Q: What does CCSD(T)//ωB97X-D3(BJ) give for the gas-phase dissociation MoMe(CO)2 → Mo(CO)2 + CH3 (remark: not checked against measurements; some of this molecule's thresholds have a large triples correction; a ground state's spin is unsure)?
A: The bond dissociation energy at 0 K is 2.58 eV.

Task: estimate the r2SCAN result for an O atom (bonded to 1 In and 2 Zn; 2.74 Å from the defect) at interstitial H (charge -1; as H on metal; nearest metals In at 1.9 Å, In at 1.9 Å, In at 3.0 Å, In at 3.1 Å and In at 3.4 Å) in amorphous indium-zinc oxide (2:1 In:Zn) (remark: such values missed their lab check; a learned potential made the glass; the structure isn't a minimum in HSE06; usually not the lowest form at this charge).
Answer: quadrupole coupling C_Q of ¹⁷O -5.17 MHz and field-gradient asymmetry η 0.80

Task: estimate the r2SCAN result for a Ta atom (bonded to 4 N at 2.13 to 2.33 Å and 1 Ta at 3.09 Å; 2.2 Å into the electrode from the electrode's outer plane) in a stack of m-HfO2(001) between two TaN(001) contacts (remark: one small model of the interface; the stack has a lower, rebuilt form).
Answer: Bader charge of Ta (ground state) 1.41 e

Q: What does rev-vdW-DF2 give for MoOCl4 adsorbed on O-precovered Mo(321) with 10.8 O atoms per nm² (1.11 nm² cell) (remark: the layer rearranges into a higher form than its reference, and a lower one may exist; it may split as it lands)?
A: The net Bader charge on the adsorbate is -1.72 e, the work function change on adsorption is 0.78 eV and the highest harmonic wavenumber of the adsorbate is 522 cm-1.

Q: What does CCSD(T)//PBE0-D3(BJ) give for the gas-phase reaction TeCl(NHtBu) → TeCl + NHtBu (remark: not checked against measurements; spin-orbit coupling is treated only roughly)?
A: The bond dissociation enthalpy at 298 K is 224.1 kJ/mol.

Task: estimate the G0W0 from r2SCAN + r2SCAN relaxation energies result for Mo_Zr in rhombohedral PZT 50/50 (R3m, no. 160) (remark: less sure for a partly filled d or f shell; a charge may not be stable; the host's gap is unsure; not converged with the cell's size; not checked against measurements).
Answer: transition level above valence band (+2/+1) 2.55 eV

Q: What does HSE06 give for Va_O-N_O in wurtzite zinc(II) oxide (in its lowest form at each charge) (remark: not checked against measurements)?
A: The transition level above the valence band top at a hydrostatic volume change of -1.5% (+2/+1) is 0.542 eV, the transition level above the valence band top at a hydrostatic volume change of +1.5% (+2/+1) is 0.611 eV, the transition level above the valence band top at -2% biaxial strain in the (001) plane (+2/+1) is 0.560 eV, the transition level above the valence band top at +2% biaxial strain in the (001) plane (+2/+1) is 0.613 eV, the transition level above the valence band top at -1% strain under uniaxial stress along [100] in the most favourable orientation (+2/+1) is 0.582 eV and the transition level above the valence band top at +1% strain under uniaxial stress along [100] in the most favourable orientation (+2/+1) is 0.579 eV.

Task: estimate the r2SCAN+rVV10 result for TiO2 (anatase, 8 f.u.) with B on 1 of the Ti sites and F on 1 of the O sites (lowest arrangement found, stress-free, space group P1) (remark: not checked against measurements).
Answer: effective coordination number of Ti 5.7, largest displacement of Ti from its ideal site 0.16 Å, largest displacement of F from its ideal site 0.37 Å and largest displacement of O from its ideal site 0.46 Å

Q: What does PBEsol on HSE06 geometries give for N_i-Al_Ga in wurtzite gallium(III) nitride (charge +1, spin 1, about Cs symmetry, nucleus: Al with 4 N at 1.85 to 1.90 Å, part of the defect, 2.69 Å from the atom with the most spin)?
A: The quadrupole coupling eQVzz/h of ²⁷Al is 12.9 MHz and the net spin on the atom (in its Voronoi cell) is 0.042 electrons.

Task: estimate the r2SCAN-D4//ωB97X-D3(BJ) result for gaseous HfCp(NMe2)3 (name: (cyclopentadienyl)tris(dimethylamido)hafnium) (remark: not checked against measurements).
Answer: vertical ionization energy 6.56 eV and adiabatic ionization energy 6.43 eV

Q: What does PBE0-D3(BJ)//ωB97X-D3(BJ) give for the reactant complex of the gas-phase abstraction Cu(iPr-amd) + CH3 → Cu(CH3CH(CH2)NC(CH3)NCH(CH3)CH3) + CH4 (doublet; iPr-amd: N,N'-diisopropylacetamidinate) (remark: not checked against measurements)?
A: The enthalpy at 298 K relative to the separated reactants is -169.9 kJ/mol.

Task: estimate the HSE06 ΔSCF on r2SCAN geometries result for an O atom (of a hydroxyl; neighbours Ga at 1.97 Å (which has 6 O), In at 2.21 Å (5 O), In at 2.63 Å (5 O); H at 0.992 Å; 0.99 Å from the defect) at interstitial H (charge -1; as a hydroxyl; nearest metals Ga at 2.4 Å, Ga at 2.4 Å, In at 2.5 Å, In at 2.6 Å and Ga at 3.0 Å) in amorphous In-Ga oxide (In:Ga = 1:5) (remark: a learned potential made the glass; metals trap two of the electrons, and in HSE06 such forms are almost never as stable as charge +1; without the cell's charged background, about 0.2 eV higher per unit of positive charge).
Answer: core-level O 1s binding-energy shift (relative to its element's mean in the defect-free film) 0.20 eV